Simulation summary

With DFT (r2SCAN), we obtain for CoAlSi [F-43m] a mass density of 4.67 g/cm³, a ΔE vs. competing phases of 106 meV per atom, a cohesive energy E<sub>c</sub> of 4.65 eV per atom and a DOS at the Fermi level of 0.62 per eV per atom. With DFT (r2SCAN), we obtain for NaCuSnTe<sub>2</sub>(201) surface [No. 62] a surface energy of 0.19 J/m2. Calculations on YNi<sub>2</sub>(11-22) surface [No. 191] (no spin) with DFT (LDA) yield a WF of 3.91 eV. With DFT (r2SCAN), we obtain for the (201) surface plane of ThN<sub>2</sub> (thorium dinitride) [No. 12] (remark: on (201), next to N and Th) a r²SCAN barrier height E<sub>b</sub> for dissociative chemisorption of gaseous H<sub>2</sub> of 0.3 eV, a kinetic barrier to dissociation of surface-bound H<sub>2</sub> with the r2SCAN meta-GGA of 0.38 eV, a r2SCAN saddle-point energy for H<sub>2</sub> dissociation of 0.30 eV and a r2SCAN energy of H<sub>2</sub> fragments coadsorbed on neighboring sites of -0.32 eV. With DFT (r2SCAN), we obtain for MnCoNiGe(111) surface [No. 216] a surface energy of 2.08 J/m2. With DFT (r2SCAN), we obtain for KMgBi [No. 129] an elastic shear modulus of 14 GPa and a Young's modulus of 36 GPa. With DFT (r2SCAN), we obtain for the Zr2MoCN (001) surface [P4/nmm, no. 129] a WF of 3.48 eV. Calculations on ScZr<sub>2</sub>N [No. 160] with DFT (r2SCAN) yield an enthalpy of formation of -1.07 eV per atom. With DFT (r2SCAN), we obtain for ScAlTiO<sub>5</sub>(302) surface [No. 62] a surface energy of 1.18 J/m2. With DFT (r2SCAN), we obtain for Y<sub>2</sub>AuAlO<sub>5</sub> [No. 187] a volume of 13.8 Å3/atom. With DFT (r2SCAN), we obtain for VW<sub>3</sub>C<sub>4</sub> [No. 194] a theoretical band gap of 0.00 eV. With hybrid DFT (HSE06), we obtain for Ba7Cu8PtSi16O48 [P1] an enthalpy of formation of -2.50 eV per atom.